Computed values

diamond cubic Si in Fd-3m, Cd on Si's site | DD-RSH-CAM (remark: unreliable, as a larger cell changes the relaxation energy greatly) | avg. phonon energy (h⁺ capture at q = -1): 46 meV